First-principles data

With r2SCAN, we obtain for ordered Zr<sub>0.5</sub>Ti<sub>0.5</sub>In (No. 123) a logarithmic volume derivative of the magnetic moment of 1.50 and a K of 96.7 GPa.
With r2SCAN, we obtain for Sc4CoPd2Ag (R-3m) a logarithmic volume derivative of the magnetic moment of 1.63 and a K of 105 GPa.
Calculations on La<sub>4</sub>AlSi<sub>3</sub> (No. 25) with r2SCAN yield a logarithmic volume derivative of the magnetic moment of 0.41 and a K of 62.8 GPa.
Calculations on MnPd<sub>7</sub> (No. 65) with r2SCAN yield a logarithmic volume derivative of the magnetic moment of 0.25 and a K of 173 GPa.
With r2SCAN, we obtain for WMnNi<sub>6</sub> (No. 123) a logarithmic volume derivative of the magnetic moment of 0.46 and a K of 220 GPa.
Calculations on Y<sub>2</sub>ZrIn (No. 123) with r2SCAN yield a logarithmic volume derivative of the magnetic moment of 2.28 and a K of 60.7 GPa.
Calculations on LaY<sub>3</sub> (No. 63) with r2SCAN yield a logarithmic volume derivative of the magnetic moment of 1.73 and a K of 34.5 GPa.
With r2SCAN, we obtain for Mn<sub>3</sub>FePt<sub>12</sub> (No. 123) a logarithmic volume derivative of the magnetic moment of 0.43 and a K of 232 GPa.
With r2SCAN, we obtain for LaMnAgGe2 (I-4m2) a logarithmic volume derivative of the magnetic moment of 0.31 and a K of 85.8 GPa.
With r2SCAN, we obtain for CoNi2PtN (P4/mmm) a logarithmic volume derivative of the magnetic moment of 0.58 and a K of 237 GPa.
Calculations on Fe<sub>4</sub>Ni<sub>5</sub> (No. 71) with r2SCAN yield a logarithmic volume derivative of the magnetic moment of 0.39 and a K of 198 GPa.
Calculations on Ba<sub>3</sub>Fe<sub>2</sub>NbO<sub>9</sub> (No. 164) with r2SCAN+U yield a logarithmic volume derivative of the magnetic moment of 0.11 and a K of 158 GPa.
With r2SCAN, we obtain for LaRh4O8 (R-3m) a logarithmic volume derivative of the magnetic moment of 0.11 and a K of 109 GPa.
With r2SCAN, we obtain for HoRh<sub>3</sub>B (No. 221) (remark: 4f moments left out) a logarithmic volume derivative of the magnetic moment of 6.90 and a K of 200 GPa.
With r2SCAN, we obtain for Sc<sub>9</sub>HfZr<sub>2</sub> (No. 123) a logarithmic volume derivative of the magnetic moment of 1.29 and a K of 61.9 GPa.
Calculations on Ba<sub>2</sub>PdAl<sub>2</sub> (No. 166) with r2SCAN yield a logarithmic volume derivative of the magnetic moment of -0.79 and a K of 19.2 GPa.